Relaxed structures from a DFT study of an O vacancy near the interface of Al2O3 on As-terminated In0.5Ga0.5As(001)

They can include metastable forms and reference structures, such as a clean host or a free molecule. Learned potentials proposed many of the starting structures, and made any amorphous part.

A periodic cell (Al58As56Ga24H4In24O80), relaxed in r2SCAN:
246
Lattice="11.849 0 0 0 11.7451 0 -0.5169 -0.4714 31.2563" pbc="T T T"
As 0.923 0.736 0.213
As 7.938 2.085 0.246
As 4.116 4.724 0.176
As 8.111 7.738 0.256
As 10.634 4.833 0.414
H 5.226 5.744 0.377
As 0.659 6.499 0.516
As 3.447 9.336 0.609
As 9.59 9.7 0.647
In 5.772 8.717 1.548
In 11.795 2.748 1.564
Ga 2.634 11.452 1.593
In 5.703 2.943 1.678
Ga 8.509 0.005 1.75
Ga 2.618 5.709 1.907
Ga 8.989 5.937 1.868
In 11.675 8.609 1.901
As 4.093 1.295 3.005
As 10.075 1.381 3.113
As 7.371 4.413 3.115
As 4.177 7.187 3.185
As 7.239 10.166 3.208
As 1.412 4.105 3.299
As 1.389 10.128 3.309
As 10.123 7.276 3.525
Ga 8.678 2.824 4.58
In 5.645 11.66 4.641
Ga 2.84 2.711 4.678
In 5.704 5.714 4.701
Ga 2.8 8.632 4.682
In 11.579 11.614 4.675
In 11.713 5.633 4.782
Ga 8.638 8.745 4.775
As 1.415 1.285 6.134
As 7.314 1.353 6.083
As 4.121 10.144 6.148
As 4.161 4.191 6.168
As 10.014 4.218 6.164
As 1.448 7.175 6.173
As 7.277 7.22 6.172
As 10.03 10.172 6.208
Ga 8.661 -0.096 7.608
In 11.667 2.766 7.606
Ga 2.787 5.688 7.608
Ga 8.665 5.741 7.608
In 11.658 8.646 7.623
Ga 2.753 11.574 7.632
In 5.757 2.76 7.655
In 5.708 8.694 7.657
As 4.137 1.289 9.107
As 10.053 1.319 9.076
As 1.402 4.256 9.076
As 7.322 4.28 9.105
As 4.123 7.162 9.076
As 10.035 7.19 9.092
As 1.401 10.113 9.107
As 7.327 10.174 9.095
Ga 2.772 2.789 10.536
Ga 8.716 2.808 10.527
Ga 2.759 8.602 10.55
In 5.746 -0.145 10.618
In 11.645 -0.149 10.557
In 5.695 5.723 10.587
In 11.617 5.691 10.553
Ga 8.685 8.696 10.562
As 1.379 1.367 11.996
As 7.362 1.395 12.028
As 1.357 7.153 12.014
As 7.299 7.214 12.015
As 4.171 10.032 11.999
As 4.117 4.224 12.064
As 10.069 4.193 12.056
As 10.07 10.148 12.051
Ga 2.784 -0.174 13.309
Ga 8.653 5.698 13.41
Ga 8.756 -0.033 13.487
Ga 2.667 5.654 13.492
In -0.194 8.639 13.518
In -0.17 2.775 13.61
In 5.788 2.828 13.567
In 5.743 8.625 13.606
As 4.131 1.229 14.795
As 1.422 10.236 14.826
As 4.001 7.097 14.945
As 9.965 7.123 14.881
As 7.409 10.258 14.894
As 7.316 4.406 15.063
As 10.125 1.322 15.152
As 1.387 4.229 15.151
Ga 2.844 8.843 16.284
Ga 8.779 8.767 16.319
In 5.622 -0.216 16.374
Ga 2.78 2.498 16.424
Ga 8.7 2.915 16.469
In 11.524 5.766 16.49
In -0.09 -0.248 16.63
In 5.516 5.703 16.588
As 0.75 7.956 17.511
As 6.579 7.962 17.512
H 8.422 0.308 17.729
As 2.126 0.556 17.803
As 7.318 1.35 17.766
As 4.561 3.491 17.767
As 10.637 9.447 17.935
As 4.664 9.591 17.874
As 9.993 4.486 18.249
H 1.074 7.669 18.965
Al 3.009 3.957 19.445
O 9.611 -0.235 19.731
O 1.408 4.665 19.745
O 6.891 5.896 19.82
Al -0.152 3.732 19.863
Al 6.934 7.844 19.902
O 0.017 1.942 19.977
Al 8.647 5.708 19.97
Al 1.591 1.032 20.106
Al 7.478 1.745 20.19
O 6.949 9.617 20.185
O 4.529 0.363 20.323
O 8.787 7.486 20.393
Al 10.407 1.053 20.497
O 9.144 2.338 20.523
O 3.823 5.185 20.542
Al 8.344 10.669 20.509
Al 5.635 10.827 20.618
O 2.751 2.497 20.657
O 6.118 2.804 20.703
Al 4.513 1.982 20.753
Al 5.483 5.75 20.865
O 7.138 0.168 20.952
Al 2.126 5.861 21.036
O 5.462 7.518 21.079
O 1.181 -0.16 21.308
O 2.627 7.523 21.474
O 11.158 3.85 21.588
O 8.759 4.964 21.6
O 0.384 6.375 21.591
Al 9.86 8.242 21.659
O -0.288 8.858 21.886
O 9.153 9.876 21.867
Al 9.354 3.332 22.02
Al 4.159 8.319 22
O 4.745 10.044 22.023
O 10.514 0.738 22.273
O 6.251 5.141 22.396
Al 0.657 10.364 22.387
O 4.431 2.676 22.488
Al 6.194 3.34 22.458
O 2.005 4.764 22.482
Al 1.053 7.777 22.538
O 7.813 2.569 22.647
Al 0.201 4.972 22.632
Al 2.722 3.198 22.732
Al 7.937 5.899 22.917
O 9.277 7.175 22.984
O 1.897 9.346 23.135
Al 9.753 10.863 23.207
Al 11.424 1.848 23.33
O 1.248 2.427 23.293
Al 4.846 11.02 23.573
O 5.917 0.782 23.738
O 10.121 3.011 23.685
O 4.128 7.756 23.726
O 11.417 10.718 23.824
O 8.507 0.05 24.015
Al 7.501 1.505 24.02
O 3.561 0.542 24.113
O 7.089 7.061 24.225
O 6.126 3.178 24.309
O -0.397 5.213 24.304
Al 4.652 1.975 24.434
O 8.327 4.865 24.384
O 6.183 10.052 24.374
O 9.074 9.451 24.516
O 3.226 3.299 24.601
Al 8.8 7.733 24.616
Al 2.717 8.667 24.575
Al 5.41 7.192 24.793
Al 9.989 4.322 24.908
O 3.835 10.026 24.856
O -0.013 1.377 24.992
Al 7.763 10.48 24.974
Al 6.683 4.653 25.104
Al 0.813 6.408 25.086
Al 1.532 2.374 25.207
O 5.103 5.495 25.263
Al -0.12 -0.297 25.4
Al 3.058 -0.261 25.681
O 7.906 1.676 25.815
Al 3.55 4.648 25.763
O 2.409 5.929 25.806
O 1.39 10.751 25.926
O 9.522 6.993 25.974
Al 5.384 9.887 26.001
O 2.221 8.421 26.245
O 2.479 1.307 26.294
O 4.952 1.991 26.261
O 0.962 3.599 26.265
O 5.344 8.124 26.304
O 10.327 0.053 26.483
O 9.862 3.474 26.454
Al 9.541 1.683 26.6
O 7.153 10.274 26.609
O 6.832 4.113 26.749
Al 6.565 2.35 26.767
O 0.287 6.795 26.771
O 4.451 11.129 26.887
Al 10.589 7.567 27.217
O 11.141 9.278 27.248
Al 1.134 9.562 27.312
O 3.498 3.891 27.417
Al 2.097 6.946 27.41
Al 3.504 2.07 27.536
Al 1.083 3.655 27.973
Al 5.199 7.627 28.03
Al 10.636 10.846 27.997
O 3.822 6.529 28.172
Al 9.693 3.72 28.301
Al 6.759 4.867 28.339
Al 7.709 10.03 28.283
O 9.383 1.943 28.372
O 6.906 2.043 28.435
O 6.588 6.6 28.414
O 8.423 8.477 28.393
O 0.482 11.144 28.362
O 1.873 2.154 28.637
O 1.646 5.344 28.64
O 1.791 8.454 28.597
O 11.349 4.097 28.715
O 9.063 11.131 28.737
Al 4.761 11.242 28.653
O 8.467 4.93 28.762
O 10.371 6.761 28.81
O 4.709 9.159 28.777
O 4.461 1.36 28.897
Al 3.622 4.911 28.938
O 6.555 11.184 29.02
Al 8.454 6.865 29.092
Al 8.01 0.827 29.212
O 5.418 4.117 29.196
O 2.99 11.05 29.185
Al 1.567 0.473 29.344
Al -0.094 5.725 29.378
Al 3.059 9.278 29.556
Al 5.67 2.378 29.703
H 9.515 9.43 30.479

A periodic cell (Al58As56Ga24H4In24O80, charge +1, net moment 1 μB), relaxed in r2SCAN:
246
Lattice="11.849 0 0 0 11.7451 0 -0.5169 -0.4714 31.2563" pbc="T T T"
As 0.876 0.649 0.213
As 4.174 4.694 0.211
As 7.9 2.061 0.27
As 0.633 6.444 0.289
As 8.036 7.773 0.278
As 10.641 4.702 0.466
H 5.295 5.687 0.47
As 3.363 9.225 0.566
As 9.584 9.683 0.661
In -0.012 2.629 1.64
In 5.666 8.698 1.614
Ga 2.58 11.344 1.602
In 5.643 2.905 1.717
Ga 8.49 -0.025 1.769
Ga 2.57 5.686 1.81
Ga 8.898 5.905 1.812
In 11.69 8.48 1.82
As 4.044 1.224 2.992
As 10.048 1.339 3.137
As 7.345 4.368 3.109
As 4.109 7.129 3.189
As 7.2 10.142 3.204
As 1.402 4.112 3.278
As 1.326 10.037 3.296
As 10.098 7.207 3.458
Ga 8.663 2.806 4.594
Ga 2.813 2.679 4.658
In 5.678 5.682 4.694
Ga 2.765 8.592 4.689
Ga 8.621 8.691 4.737
In 5.611 11.636 4.652
In 11.559 11.557 4.68
In 11.681 5.604 4.779
As 1.39 1.256 6.114
As 7.29 1.331 6.075
As 4.09 10.112 6.142
As 4.137 4.154 6.151
As 9.996 4.194 6.168
As 1.413 7.142 6.171
As 7.254 7.194 6.151
As 9.998 10.119 6.189
In 11.655 2.74 7.603
Ga 2.767 5.66 7.598
Ga 8.645 5.725 7.603
In 11.636 8.622 7.627
In 5.693 8.674 7.647
Ga 2.736 11.557 7.623
Ga 8.64 11.617 7.591
In 5.739 2.741 7.652
As 4.118 1.272 9.097
As 10.033 1.294 9.057
As 1.386 4.236 9.068
As 7.303 4.268 9.093
As 4.105 7.143 9.058
As 10.012 7.173 9.088
As 1.382 10.101 9.095
As 7.306 10.157 9.084
In 11.634 -0.155 10.547
Ga 2.762 2.779 10.529
Ga 8.703 2.796 10.509
In 11.608 5.682 10.546
Ga 2.748 8.593 10.535
In 5.733 -0.154 10.61
In 5.68 5.717 10.577
Ga 8.67 8.688 10.555
As 1.369 1.361 11.985
As 7.348 1.394 12.013
As 10.059 4.182 12.04
As 1.347 7.152 12.003
As 7.282 7.211 12.003
As 4.156 10.026 11.988
As 10.058 10.144 12.038
As 4.106 4.22 12.054
Ga 2.778 -0.171 13.3
Ga 8.648 5.699 13.387
Ga 8.749 -0.027 13.467
Ga 2.663 5.657 13.48
In -0.197 8.65 13.508
In -0.171 2.778 13.597
In 5.782 2.832 13.557
In 5.734 8.628 13.598
As 4.122 1.237 14.788
As 1.416 10.25 14.825
As 3.992 7.102 14.939
As 9.958 7.129 14.856
As 7.402 10.27 14.875
As 7.315 4.415 15.046
As 10.123 1.327 15.134
As 1.386 4.235 15.138
Ga 8.777 8.778 16.289
Ga 2.841 8.857 16.274
In 5.623 -0.204 16.36
Ga 2.774 2.51 16.419
Ga 8.705 2.925 16.442
In 11.525 5.785 16.461
In -0.098 -0.232 16.628
In 5.525 5.717 16.573
As 0.742 7.974 17.493
As 6.576 7.987 17.483
H 8.427 0.327 17.723
As 2.108 0.59 17.819
As 7.326 1.37 17.751
As 4.574 3.498 17.756
As 10.625 9.457 17.913
As 4.661 9.61 17.864
As 10.012 4.516 18.235
H 1.054 7.669 18.945
Al 3.037 4.024 19.417
O 9.643 -0.196 19.717
O 1.447 4.747 19.743
O 6.92 5.933 19.777
Al -0.128 3.833 19.875
Al 8.671 5.755 19.931
Al 6.962 7.896 19.861
O 0.036 2.037 20.019
Al 1.611 1.126 20.115
O 6.969 9.673 20.145
Al 7.501 1.792 20.166
O 4.55 0.427 20.309
O 8.8 7.535 20.368
Al 10.436 1.094 20.48
O 9.172 2.375 20.514
O 3.866 5.237 20.525
Al 8.363 10.72 20.488
Al 5.66 10.889 20.585
Al 4.549 2.051 20.716
O 2.779 2.586 20.674
O 6.155 2.864 20.692
Al 5.531 5.785 20.836
O 7.161 0.22 20.933
Al 2.188 5.923 21.018
O 5.522 7.556 21.053
O 2.681 7.635 21.318
O 1.22 -0.021 21.361
O 11.195 4.016 21.586
O 8.757 5.02 21.57
O 0.44 6.467 21.609
Al 9.869 8.307 21.617
O -0.285 8.995 21.773
Al 4.218 8.373 21.93
O 9.135 9.92 21.867
Al 9.372 3.399 21.971
O 4.774 10.094 21.994
O 10.565 0.72 22.251
Al 1.121 7.968 22.267
O 6.267 5.186 22.384
Al 0.608 10.507 22.393
O 4.469 2.714 22.487
Al 6.228 3.384 22.451
O 2.081 4.874 22.494
O 7.838 2.619 22.654
Al 2.765 3.276 22.665
Al 0.278 5.075 22.685
Al 7.952 5.959 22.886
O 9.341 7.215 22.957
O 1.883 9.453 23.053
Al 9.732 10.895 23.22
Al -0.37 1.879 23.265
O 1.27 2.571 23.257
O 10.154 3.016 23.568
Al 4.842 11.045 23.555
O 5.943 0.799 23.738
O 4.136 7.781 23.652
O 11.388 10.747 23.87
O 8.496 0.091 24.026
Al 7.522 1.563 24.049
O 3.57 0.549 24.109
O 7.128 7.141 24.168
O 6.156 3.199 24.319
Al 4.68 1.978 24.411
O 8.34 4.915 24.356
O -0.326 5.153 24.411
O 6.139 10.06 24.378
Al 2.66 8.66 24.465
O 9.053 9.51 24.506
O 3.249 3.329 24.603
Al 8.848 7.785 24.575
Al 5.441 7.236 24.715
Al 9.95 4.242 24.825
O 0.102 1.416 24.91
O 3.777 10.009 24.856
Al 7.721 10.519 24.958
Al 6.73 4.662 25.121
Al 1.6 2.41 25.157
O 5.163 5.539 25.231
Al -0.131 -0.202 25.419
Al 3.031 -0.256 25.667
Al 3.673 4.654 25.765
O 2.41 5.852 25.812
O 7.941 1.699 25.873
Al 0.707 5.34 25.878
O 9.556 7.111 25.972
Al 5.333 9.875 25.996
O 1.358 10.802 25.959
O 1.967 8.377 26.064
O 4.998 1.934 26.234
O 2.493 1.346 26.265
O 10.009 3.441 26.311
O 5.292 8.103 26.271
O 0.995 3.639 26.36
O 10.425 0.239 26.597
O 7.124 10.245 26.599
Al 9.549 1.859 26.778
Al 6.584 2.348 26.786
O 6.844 4.121 26.77
O 4.405 11.109 26.9
O 0.417 6.417 27.283
Al 2.191 7.067 27.279
O 11.063 9.316 27.311
Al 1.063 9.566 27.271
O 3.622 3.841 27.362
Al 10.043 7.857 27.443
Al 3.57 2.039 27.494
Al 5.19 7.576 27.997
Al 10.67 10.944 28.049
O 3.783 6.489 28.121
Al 1.024 3.463 28.184
O 8.479 8.441 28.304
Al 7.707 10.029 28.255
Al 6.751 4.828 28.377
O 6.597 6.583 28.396
O 0.532 11.077 28.415
O 6.9 2.02 28.454
O 1.894 8.496 28.471
O 1.887 2.002 28.642
O 9.383 2.003 28.59
O 11.282 4.073 28.729
O 9.049 11.128 28.723
Al 4.776 11.242 28.659
O 10.213 6.751 28.839
O 4.748 9.105 28.758
O 4.478 1.344 28.886
Al 3.584 4.832 28.922
O 1.766 4.939 28.864
O 8.362 4.877 29.042
Al -0.042 5.806 28.991
O 6.557 11.146 29.032
O 5.398 4.097 29.212
Al 8.372 6.8 29.224
Al 7.982 0.805 29.266
Al 9.658 3.656 29.307
O 3.065 11.019 29.275
Al 1.618 0.375 29.41
Al 3.112 9.244 29.546
Al 5.661 2.368 29.727
H 9.46 9.431 30.479

A periodic cell (Al58As56Ga24H4In24O80), relaxed in r2SCAN:
246
Lattice="11.849 0 0 0 11.7451 0 -0.5169 -0.4714 31.2563" pbc="T T T"
As 0.898 0.66 0.224
As 4.17 4.688 0.216
As 7.896 2.048 0.263
As 0.637 6.439 0.282
As 8.045 7.767 0.278
As 10.643 4.698 0.448
H 5.285 5.689 0.469
As 3.385 9.248 0.598
As 9.591 9.68 0.66
In -0.012 2.636 1.635
In 5.687 8.694 1.616
Ga 2.596 11.364 1.616
In 5.651 2.909 1.706
Ga 8.492 -0.028 1.76
Ga 2.569 5.685 1.809
Ga 8.912 5.901 1.806
In 11.704 8.479 1.808
As 4.059 1.235 3.002
As 10.05 1.339 3.132
As 7.353 4.368 3.107
As 4.114 7.127 3.188
As 7.211 10.143 3.209
As 1.402 4.112 3.28
As 1.33 10.041 3.294
As 10.108 7.21 3.452
Ga 8.667 2.805 4.59
Ga 2.817 2.683 4.658
In 5.683 5.68 4.689
Ga 2.769 8.593 4.683
Ga 8.63 8.69 4.734
In 5.62 11.635 4.654
In 11.559 11.557 4.674
In 11.685 5.608 4.778
As 1.392 1.256 6.11
As 7.295 1.333 6.077
As 7.258 7.194 6.146
As 4.093 10.113 6.139
As 4.141 4.156 6.152
As 9.999 4.196 6.165
As 1.418 7.145 6.17
As 10.002 10.121 6.188
In 11.658 2.741 7.599
Ga 2.771 5.663 7.597
Ga 8.646 5.726 7.6
In 11.64 8.624 7.626
In 5.696 8.674 7.643
Ga 2.738 11.559 7.62
Ga 8.644 11.618 7.591
In 5.741 2.743 7.653
As 4.119 1.273 9.094
As 10.036 1.296 9.054
As 1.388 4.238 9.063
As 7.304 4.271 9.091
As 4.108 7.145 9.056
As 10.013 7.175 9.084
As 1.384 10.105 9.092
As 7.308 10.159 9.081
In 11.636 -0.153 10.55
Ga 2.763 2.782 10.528
Ga 8.705 2.798 10.506
In 11.608 5.683 10.543
Ga 2.75 8.597 10.532
In 5.736 -0.151 10.608
In 5.682 5.72 10.58
Ga 8.67 8.691 10.555
As 1.367 1.368 11.983
As 7.35 1.398 12.007
As 4.107 4.219 12.049
As 10.058 4.184 12.034
As 1.347 7.155 11.993
As 7.285 7.215 12.003
As 4.159 10.029 11.982
As 10.056 10.148 12.034
Ga 2.781 -0.166 13.296
Ga 8.649 5.699 13.391
Ga 8.748 -0.021 13.471
Ga 2.661 5.659 13.473
In -0.198 8.651 13.503
In -0.177 2.782 13.601
In 5.788 2.836 13.559
In 5.736 8.636 13.599
As 4.127 1.242 14.78
As 1.412 10.255 14.807
As 3.993 7.104 14.92
As 9.958 7.133 14.851
As 7.398 10.281 14.876
As 7.316 4.419 15.047
As 10.113 1.338 15.138
As 1.375 4.25 15.128
Ga 8.77 8.781 16.286
Ga 2.842 8.862 16.251
In 5.618 -0.192 16.375
Ga 2.776 2.53 16.402
Ga 8.7 2.939 16.472
In 11.518 5.795 16.476
In -0.099 -0.225 16.618
In 5.519 5.727 16.571
As 0.746 7.985 17.482
As 6.58 7.987 17.485
H 8.421 0.336 17.734
As 4.565 3.521 17.735
As 2.108 0.606 17.784
As 7.318 1.378 17.773
As 4.651 9.599 17.838
As 10.624 9.465 17.898
As 9.999 4.535 18.244
H 1.061 7.7 18.935
Al 3.04 4.035 19.422
O 9.656 -0.183 19.706
O 1.444 4.748 19.716
O 6.901 5.953 19.795
Al -0.134 3.866 19.9
Al 8.653 5.77 19.949
Al 6.951 7.91 19.881
O 0.024 2.073 19.987
Al 1.585 1.149 20.072
O 6.978 9.694 20.128
Al 7.502 1.802 20.203
O 4.59 0.421 20.276
O 8.8 7.544 20.378
Al 10.446 1.107 20.48
O 9.174 2.39 20.508
O 3.858 5.237 20.528
Al 8.388 10.722 20.486
O 2.783 2.573 20.634
Al 5.695 10.902 20.635
Al 4.537 2.03 20.734
O 6.132 2.861 20.694
Al 5.506 5.819 20.858
O 7.194 0.222 20.965
Al 2.154 5.947 21.007
O 5.501 7.59 21.052
O 1.149 -0.016 21.272
O 2.669 7.623 21.333
O 0.411 6.483 21.535
O 11.187 4.024 21.616
O 8.74 5.014 21.574
Al 9.905 8.294 21.632
O -0.268 8.978 21.82
O 9.154 9.912 21.858
Al 9.371 3.397 21.981
Al 4.17 8.391 21.953
O 4.791 10.105 21.997
O 10.54 0.754 22.247
Al 0.663 10.483 22.344
O 6.254 5.192 22.392
Al 1.115 7.909 22.445
O 4.445 2.703 22.489
Al 6.209 3.39 22.452
O 2.035 4.852 22.463
O 7.817 2.609 22.634
Al 2.744 3.28 22.679
Al 0.249 5.163 22.69
Al 7.948 5.957 22.9
O 9.346 7.198 22.961
O 1.997 9.539 22.979
Al 9.759 10.901 23.2
Al -0.381 1.881 23.28
O 1.29 2.498 23.263
O 10.124 2.998 23.586
Al 4.812 11.013 23.571
O 5.93 0.784 23.732
O 4.172 7.776 23.653
O 11.422 10.784 23.834
O 8.496 0.072 24.006
Al 7.516 1.538 24.024
O 3.562 0.535 24.116
O 7.142 7.134 24.181
O 6.142 3.192 24.315
Al 4.67 1.962 24.406
O 8.332 4.897 24.361
O -0.36 5.127 24.417
Al 2.568 8.58 24.448
O 6.137 10.048 24.378
O 9.074 9.502 24.508
O 3.243 3.336 24.607
Al 8.868 7.776 24.579
Al 5.448 7.236 24.719
Al 9.941 4.224 24.844
O 0.064 1.445 24.948
O 3.762 9.974 24.859
Al 7.725 10.498 24.944
Al 6.725 4.652 25.121
Al 1.59 2.41 25.16
O 5.17 5.535 25.247
Al -0.131 -0.2 25.402
Al 3.013 -0.289 25.658
Al 3.678 4.653 25.774
Al 0.726 5.405 25.829
O 7.936 1.679 25.855
O 2.445 5.869 25.873
O 9.548 7.094 25.986
Al 5.31 9.856 25.98
O 1.336 10.799 25.977
O 4.994 1.925 26.231
O 2.065 8.422 26.172
O 2.486 1.335 26.259
O 9.98 3.431 26.338
O 1.004 3.678 26.336
O 5.321 8.092 26.291
O 10.409 0.208 26.585
O 7.129 10.242 26.59
Al 9.544 1.832 26.762
Al 6.584 2.332 26.769
O 6.84 4.105 26.772
O 4.4 11.097 26.9
O 0.409 6.436 27.276
Al 2.203 7.068 27.328
O 11.074 9.299 27.33
Al 1.08 9.555 27.3
O 3.628 3.829 27.373
Al 10.064 7.84 27.444
Al 3.571 2.023 27.482
Al 5.197 7.577 28.009
Al 10.669 10.927 28.037
Al 1.035 3.48 28.148
O 3.798 6.491 28.174
Al 7.711 10.017 28.237
O 8.486 8.43 28.307
O 6.9 1.998 28.439
Al 6.75 4.817 28.374
O 6.6 6.573 28.413
O 0.521 11.08 28.433
O 1.881 2.011 28.633
O 9.383 1.982 28.584
O 1.848 8.47 28.558
O 11.294 4.072 28.721
O 9.053 11.112 28.725
Al 4.772 11.214 28.653
O 10.213 6.738 28.85
O 4.736 9.103 28.778
O 4.472 1.327 28.883
Al 3.588 4.824 28.925
O 1.77 4.953 28.856
O 8.364 4.864 29.034
Al -0.036 5.808 28.974
O 6.56 11.129 29.03
O 5.406 4.08 29.224
Al 8.372 6.791 29.212
Al 7.983 0.786 29.252
Al 9.665 3.646 29.265
O 3.053 11.012 29.277
Al 1.616 0.383 29.4
Al 3.098 9.238 29.567
Al 5.664 2.346 29.706
H 9.456 9.43 30.477

A periodic cell (Al58As56Ga24H4In24O80, charge +1, net moment 1 μB), relaxed in r2SCAN:
246
Lattice="11.849 0 0 0 11.7451 0 -0.5169 -0.4714 31.2563" pbc="T T T"
As 0.871 0.608 0.217
As 4.121 4.898 0.186
As 8.244 1.917 0.346
As 0.596 6.445 0.292
As 8.047 7.749 0.284
As 10.628 4.673 0.492
H 5.328 5.768 0.481
As 3.384 9.219 0.547
As 9.622 9.638 0.655
In 5.685 2.82 1.367
In 5.69 8.705 1.616
Ga 2.618 11.347 1.607
In -0.014 2.598 1.651
Ga 2.562 5.787 1.809
Ga 8.874 5.857 1.832
In 11.697 8.468 1.83
Ga 8.633 11.681 1.788
As 4.105 1.26 2.914
As 7.298 4.258 3.004
As 10.132 1.298 3.228
As 1.435 4.125 3.239
As 4.135 7.16 3.221
As 7.253 10.14 3.197
As 1.359 10.02 3.296
As 10.099 7.178 3.454
Ga 2.859 2.682 4.602
Ga 8.667 2.789 4.564
In 5.715 5.626 4.628
In 5.631 11.648 4.595
Ga 2.792 8.602 4.714
Ga 8.633 8.671 4.732
In 11.634 11.527 4.739
In 11.7 5.582 4.76
As 1.454 1.267 6.12
As 7.302 1.315 6.066
As 4.157 4.152 6.134
As 7.263 7.154 6.127
As 4.126 10.135 6.138
As 10 4.185 6.152
As 1.423 7.129 6.169
As 10.016 10.093 6.198
In 5.752 2.732 7.631
In 11.666 2.728 7.575
Ga 2.781 5.647 7.583
Ga 8.661 5.715 7.591
In 11.649 8.599 7.629
In 5.71 8.651 7.613
Ga 2.777 11.566 7.629
Ga 8.653 11.602 7.58
As 4.145 1.277 9.117
As 10.045 1.286 9.051
As 1.395 4.221 9.064
As 7.316 4.254 9.088
As 4.116 7.137 9.052
As 10.021 7.157 9.099
As 1.402 10.093 9.087
As 7.316 10.134 9.078
Ga 2.771 2.774 10.531
Ga 8.712 2.784 10.503
In 11.62 5.666 10.542
Ga 2.757 8.584 10.527
In 11.646 11.577 10.531
In 5.691 5.705 10.56
Ga 8.679 8.677 10.551
In 5.75 11.572 10.603
As 1.376 1.346 11.987
As 7.354 1.382 12.02
As 10.065 4.172 12.047
As 1.354 7.142 12.011
As 7.285 7.2 12.005
As 4.16 10.018 11.995
As 10.07 10.137 12.04
As 4.111 4.224 12.063
Ga 2.778 -0.186 13.305
Ga 8.65 5.692 13.382
Ga 8.759 -0.038 13.46
Ga 2.667 5.654 13.49
In -0.189 8.642 13.509
In -0.161 2.767 13.59
In 5.777 2.82 13.553
In 5.731 8.611 13.593
As 4.112 1.228 14.805
As 9.959 7.12 14.864
As 1.419 10.241 14.853
As 7.408 10.255 14.87
As 3.987 7.101 14.97
As 10.134 1.315 15.135
As 7.314 4.408 15.051
As 1.395 4.215 15.154
In 5.639 -0.21 16.344
Ga 8.78 8.772 16.287
Ga 2.836 8.853 16.313
Ga 2.762 2.479 16.446
Ga 8.714 2.914 16.417
In 11.53 5.768 16.454
In -0.106 -0.24 16.642
In 5.524 5.7 16.582
As 0.722 7.964 17.523
As 6.565 7.988 17.481
H 8.43 0.329 17.726
As 7.332 1.375 17.738
As 4.567 3.462 17.785
As 2.084 0.573 17.885
As 10.608 9.451 17.928
As 4.676 9.634 17.899
As 10.038 4.49 18.246
H 1.01 7.621 18.981
Al 3.028 4.003 19.429
O 9.616 -0.194 19.73
O 6.937 5.913 19.748
O 1.457 4.745 19.82
Al 6.966 7.886 19.838
Al -0.118 3.81 19.896
Al 8.686 5.744 19.92
Al 7.494 1.797 20.143
O 0.055 2.003 20.119
Al 1.64 1.083 20.209
O 6.953 9.657 20.157
O 8.79 7.534 20.341
O 4.484 0.436 20.357
Al 10.413 1.087 20.496
O 9.165 2.371 20.534
O 3.9 5.229 20.498
Al 8.32 10.734 20.487
Al 5.601 10.873 20.51
Al 4.554 2.07 20.723
O 6.166 2.875 20.697
O 2.765 2.588 20.753
Al 5.565 5.752 20.812
O 7.104 0.225 20.889
Al 2.273 5.893 21.065
O 5.547 7.525 21.056
O 2.713 7.668 21.187
O 1.299 -0.055 21.513
O 11.185 4.053 21.577
O 8.747 5.035 21.573
Al 9.793 8.335 21.594
O -0.336 9.037 21.599
O 0.555 6.43 21.822
Al 1.095 8.049 21.859
Al 4.251 8.36 21.895
O 9.094 9.946 21.878
Al 9.365 3.421 21.973
O 4.739 10.087 21.975
O 10.582 0.685 22.262
O 6.266 5.183 22.379
O 4.498 2.72 22.506
Al 6.24 3.385 22.462
Al 0.541 10.476 22.456
O 2.27 4.939 22.563
O 7.845 2.628 22.678
Al 2.807 3.286 22.695
Al 0.419 4.876 22.76
Al 7.932 5.969 22.888
O 9.303 7.254 22.944
O 1.675 9.175 23.112
Al -0.369 1.904 23.22
O 1.13 2.9 23.244
Al 9.682 10.903 23.246
Al 4.844 11.079 23.526
O 10.157 3.021 23.561
O 4.069 7.763 23.624
O 5.944 0.806 23.765
O 11.331 10.67 23.896
O 8.485 0.134 24.057
O 3.556 0.591 24.096
Al 7.506 1.607 24.102
O 7.09 7.157 24.145
O 6.168 3.199 24.333
Al 4.695 1.987 24.446
O 8.327 4.935 24.363
O -0.311 5.165 24.426
O 6.117 10.071 24.356
Al 2.705 8.71 24.483
O 8.999 9.536 24.497
O 3.233 3.3 24.617
Al 8.803 7.812 24.567
Al 5.405 7.216 24.691
O 0.263 1.322 24.754
Al 9.951 4.27 24.803
O 3.759 10.057 24.794
Al 7.683 10.555 24.961
Al 1.605 2.433 25.197
Al 6.731 4.649 25.16
O 5.148 5.524 25.22
Al -0.116 -0.219 25.402
Al 3.033 -0.222 25.667
Al 3.653 4.656 25.781
O 2.357 5.822 25.763
O 7.905 1.7 25.937
Al 0.663 5.301 25.928
O 9.535 7.142 25.949
O 1.377 10.779 25.921
O 1.91 8.326 25.976
Al 5.333 9.879 25.987
O 5.236 8.107 26.224
O 2.483 1.351 26.292
O 4.994 1.95 26.262
O 10.017 3.439 26.265
O 0.951 3.603 26.394
O 10.473 0.303 26.561
O 7.09 10.238 26.589
Al 9.534 1.886 26.791
O 6.833 4.113 26.804
Al 6.562 2.341 26.896
O 4.391 11.104 26.871
Al 2.16 7.061 27.247
O 0.39 6.427 27.28
O 11.044 9.34 27.269
Al 1.041 9.578 27.255
O 3.581 3.854 27.367
Al 10.011 7.88 27.432
Al 3.541 2.061 27.53
O 3.754 6.495 28.05
Al 5.17 7.573 27.967
Al 10.666 10.975 28.019
Al 0.987 3.459 28.232
O 8.454 8.453 28.289
Al 7.686 10.042 28.251
Al 6.725 4.831 28.413
O 6.577 6.588 28.367
O 1.91 8.513 28.404
O 0.533 11.087 28.375
O 9.376 2.023 28.575
O 6.879 2.062 28.581
O 9.038 11.146 28.648
Al 4.765 11.256 28.645
O 1.872 2.008 28.666
O 11.243 4.085 28.736
O 4.745 9.108 28.713
O 1.728 4.958 28.839
O 10.189 6.768 28.817
O 4.468 1.342 28.869
Al 3.551 4.876 28.944
Al -0.073 5.818 29.009
O 6.541 11.16 29.019
O 8.343 4.886 29.062
O 5.344 4.118 29.202
Al 8.357 6.809 29.231
O 3.055 11.015 29.245
Al 8.002 0.811 29.309
Al 1.608 0.366 29.425
Al 9.629 3.653 29.36
Al 3.116 9.242 29.526
Al 5.569 2.397 29.822
H 9.49 9.412 30.474
